DFT results

formula & space group & theory & CBM effective mass [m_e] \\
\hline
BMgN$_2$Na & I-4m2, No. 119 & r2SCAN meta-GGA & 0.45 \\